Calculated properties

According to PET-OMat-S (machine-learned potential), tetragonal Hf8Cr (No. 139) has a lowest Γ-point phonon frequency excluding acoustic modes (imaginary reported as negative) of -43.33 cm^-1. At the PET-OMat-S (machine-learned potential) level, orthorhombic Pd2CdAuZn (No. 63) shows a lowest Γ-point phonon frequency excluding acoustic modes (imaginary reported as negative) of 50.91 cm^-1. At the MACE-MPA-0 (machine-learned potential) level, trigonal Pt2NiAuAl6 (No. 156) shows a lowest Γ-point phonon frequency excluding acoustic modes (imaginary reported as negative) of 60.99 cm^-1. According to SevenNet-0 (machine-learned potential), tetragonal MgTiO3 (No. 87) has a lowest Γ-point phonon frequency excluding acoustic modes (imaginary reported as negative) of 63.08 cm^-1. According to PBEsol, AuCu3-type YSn3 (No. 221) has a lowest Γ-point phonon frequency excluding acoustic modes (imaginary reported as negative) of 76.09 cm^-1. According to PET-OMAD-S (machine-learned potential), trigonal NaLiNb2S4 (No. 164) has a lowest Γ-point phonon frequency excluding acoustic modes (imaginary reported as negative) of 54.86 cm^-1. At the rVV10 level, triclinic C28H12F4N4O2S2 (No. 2) (at 1 GPa) shows a lowest Γ-point phonon frequency excluding acoustic modes (imaginary reported as negative) of 54.69 cm^-1. According to PET-OMat-S (machine-learned potential), monoclinic RbRuS2 (No. 15) has a lowest Γ-point phonon frequency excluding acoustic modes (imaginary reported as negative) of 50.03 cm^-1.